Calculated properties

r2SCAN+D4 gives Sc2TaS6 (scandium tantalum sulfide) (R-3) a density of 4.03 g/cm3, a signed distance to the hull of all other phases (positive above) of 113 meV/atom and a D(EF) of 0.38 per eV per atom.

r²SCAN predicts that LiYO2 (lithium yttrium oxide) (R-3m) has a density of 4.35 g/cm3, a signed distance to the hull of all other phases (positive above) of 106 meV/atom and a cohesive energy of 5.91 eV/atom. Measurements on LiYO2 (phase not stated) find a density of 4.12 g/cm³.

r²SCAN gives ScTi3N2 (scandium titanium nitride) (P63/mmc) a density of 4.64 g/cm3, a signed distance to the hull of all other phases (positive above) of 86 meV/atom, a cohesive energy of 5.99 eV/atom and a D(EF) of 0.65 per eV per atom.

r²SCAN gives uranium oxide telluride (UOTe) (P4/nmm) a density of 10.19 g/cm3, a signed distance to the hull of all other phases (positive above) of -20 meV/atom, a cohesive energy of 5.93 eV/atom and a D(EF) of 0.23 per eV per atom. Measurements on UOTe (P4/nmm) find a density of 10.55 g/cm³ (tetragonal).

r²SCAN predicts that Ti2Ga5Ge (titanium gallium germanide) (P4/mmm) has a density of 6.94 g/cm3, a signed distance to the hull of all other phases (positive above) of 28 meV/atom, a cohesive energy of 3.79 eV/atom and a D(EF) of 0.23 per eV per atom.

r2SCAN+U predicts that Sc7W3O20 (scandium tungsten oxide) (Cmmm) has a density of 5.54 g/cm3, a signed distance to the hull of all other phases (positive above) of 51 meV/atom and a D(EF) of 0.19 per eV per atom.

r2SCAN+rVV10 predicts that SbTe20Tm12 (P2/m) has a density of 7.08 g/cm3, a signed distance to the hull of all other phases (positive above) of 38 meV/atom and a D(EF) of 0.22 per eV per atom.

r²SCAN gives Ca5Lu4Ge10 (calcium lutetium germanide) (Cmmm) a density of 6.29 g/cm3, a signed distance to the hull of all other phases (positive above) of 41 meV/atom, a cohesive energy of 4.24 eV/atom and a D(EF) of 0.31 per eV per atom.